Simulation summary

1. cubic MgNbCo2 (space group #225), (1 1 0)-oriented surface, d_slab = 6.3 Å: PBEsol+DMFT maximum long-time d-shell magnetic moment in the paramagnetic phase 0.341 μ_B, largest instantaneous d-shell magnetic moment 1.806 μ_B, quasiparticle mass renormalisation 1.454